At the r2SCAN level, ZrO2 [Pnma] shows an electron Fröhlich coupling constant of 2.14, an electron-polaron binding energy Eb of 178 meV, an e⁻ polaron eff. mass of 1.7 m_e, a Fröhlich polaron coupling constant for holes of 2.85, a hole-polaron binding energy Eb of 243 meV and a m* (hole polaron) of 4.0 m_e.